Q: What does transition-state theory on r²SCAN+rVV10 with PBEsol's prefactor give for a lone Ag ad-atom on V(110) (remark: this method missed its lab check on barriers; the slab's magnetism may be an artefact)?
A: The surface-diffusion hop rate per path, lowest-barrier direction, 25 °C is 1.1e+09 s⁻¹, the surface-diffusion hop rate per path, lowest-barrier direction, 100 °C is 4.6e+09 s⁻¹, the surface-diffusion hop rate per path, lowest-barrier direction, 250 °C is 2.3e+10 s⁻¹ and the surface-diffusion hop rate per path, lowest-barrier direction, 400 °C is 5.5e+10 s⁻¹.

Q: What does transition-state theory on RPBE with r²SCAN+rVV10's prefactor give for Ag/Ir(111) (single adatom, 1.5% biaxial compression) (remark: not checked against measurements; only a scale, as the barrier is under 3 kT)?
A: The surface-diffusion hop rate per path, lowest-barrier direction, 100 °C is 1.1e+11 s⁻¹, the surface-diffusion hop rate per path, lowest-barrier direction, 250 °C is 2.2e+11 s⁻¹ and the surface-diffusion hop rate per path, lowest-barrier direction, 400 °C is 3.3e+11 s⁻¹.

Q: What does transition-state theory on RPBE with PBEsol's prefactor give for one Pt atom adsorbed on the Rh(111) slab with an applied equibiaxial tensile strain of 3% (remark: not checked against measurements; the program warned about an electronic state; only a scale, as the barrier is under 3 kT)?
A: The surface-diffusion hop rate per path, lowest-barrier direction, 400 °C is 1.5e+11 s⁻¹.

Task: estimate the transition-state theory on HSE06//r²SCAN+rVV10 with r²SCAN+rVV10's prefactor result for a single Zn adatom on clean GaAs(110) (remark: the same calculation in r2SCAN+rVV10 missed its lab check on barriers).
Answer: surface-diffusion hop rate per path, lowest-barrier direction, 25 °C 300 s⁻¹, surface-diffusion hop rate per path, lowest-barrier direction, 100 °C 32000 s⁻¹, surface-diffusion hop rate per path, lowest-barrier direction, 250 °C 6.5e+06 s⁻¹ and surface-diffusion hop rate per path, lowest-barrier direction, 400 °C 1.2e+08 s⁻¹

Task: estimate the transition-state theory on PBEsol with r²SCAN+rVV10's prefactor result for a lone Sn ad-atom on Ta(100) (remark: the same calculation in r2SCAN+rVV10 missed its lab check on barriers).
Answer: surface-diffusion hop rate per path, lowest-barrier direction, 25 °C 3.6e-16 s⁻¹, surface-diffusion hop rate per path, lowest-barrier direction, 100 °C 1.5e-10 s⁻¹, surface-diffusion hop rate per path, lowest-barrier direction, 250 °C 0.00040 s⁻¹ and surface-diffusion hop rate per path, lowest-barrier direction, 400 °C 1.4 s⁻¹

Q: What does transition-state theory on r²SCAN+rVV10 give for a single Co adatom on a 1-ML pseudomorphic Cu overlayer on Pt(111) (remark: not checked against measurements; it's partly embedded in the top layer; the added element's arrangement is assumed)?
A: The surface-diffusion hop rate per path, lowest-barrier direction, 25 °C is 2.1e+11 s⁻¹.